Calculated properties

Cl⁻ production by DEA to gas-phase HfFCl with HfF as the neutral fragment | ωB97M-V//ωB97X-D3(BJ) (remark: not checked against measurements) | thermochemical threshold energy at 0 K: 1.43 eV
H⁻ production by DEA to gas-phase ZrHF$_2$ with ZrF$_2$ as the neutral fragment | r²SCAN-D4//ωB97X-D3(BJ) (remark: not checked against measurements; a ground state's spin is unsure) | thermochemical threshold energy at 0 K: 2.44 eV
the gas-phase dissociative electron attachment e⁻ + ZnCl(OAc) → Zn(OAc)⁻ (rearranged) + Cl | r²SCAN-D4//ωB97X-D3(BJ) (remark: not checked against measurements) | thermochemical threshold energy at 0 K: 2.72 eV
gas-phase dissociative electron attachment e⁻ + Ni(allyl) → Ni⁻ + allyl | ωB97M-V//ωB97X-D3(BJ) (remark: not checked against measurements) | thermochemical threshold energy at 0 K: 0.95 eV